DD-PBE0 on HSE06 geometries run on w-aluminium nitride, substitutional Ru impurity at the Al site (Ru(Al)), charge -1, spin 1, about C3v symmetry, nucleus: N with 3 Al at 1.82 to 1.85 Å and 1 Ru at 2.12 Å, 2.12 Å from the atom with the most spin, mean of 3 alike (remark: the ground state is unsure) finished: ¹⁴N Fermi contact hyperfine constant = 3.51 MHz, ¹⁴N anisotropic hyperfine constant b (A∥ = a + 2b) = -1.38 MHz, ¹⁴N nuclear quadrupole coupling constant = 0.89 MHz, integrated spin magnetization in the atom's Voronoi volume = 0.103 electrons